Simulation summary

PET-MAD-S 1.6+D3(BJ) (machine-learned potential) run on SiC3 (P-4m2), +3% biaxial strain in the (001) plane finished: strain energy E_s = 25.78 meV/atom, mean in-plane stress (negative in compression) = 16.67 GPa
PBE run on LaMn4Cu (Amm2) finished: maximum atom-resolved spin moment = 3.390 Bohr magnetons
TPSS run on aluminium antimonide finished: theoretical bandgap = 1.3 eV [experiment: band gap = 1.62 eV (zincblende)]
MACE-MPA-0 (machine-learned potential) run on CdZnO2 (P3m1) finished: formation energy per atom = -1.3 eV/atom
PBEsol+D3 run on Ga3AlN4 (P3m1), -0.8% uniaxial strain along [0001] finished: hole effective mass m_h* harmonically averaged over directions = 0.578 m_e, strain energy E_s = 0.759 meV/atom, tension-positive uniaxial stress = -2.734 GPa
PBE run on InAuS3 (C2/c) (remark: without LO-TO splitting) finished: highest-frequency Γ mode without LO–TO splitting = 322 cm-1
rigid-ion Morse (force field) run on Si2GeO6 (C222), +2% biaxial strain in the (001) plane finished: strain energy E_s = 4.765 meV/atom, mean in-plane stress (negative in compression) = 2.547 GPa
PBEsol run on 2H-CuGaO2 (P63/mmc) finished: D_calc = 6.295 g/cc, mean NN distance = 1.880 Å, a = 2.969 Å, unit-cell parameter c = 11.42 Å, mean distance d_avg of the 6 nearest atoms from the Ga site = 1.991 Å [experiment: CuGaO2 (R-3m): density = 6.034 g/cm³ (X-ray)]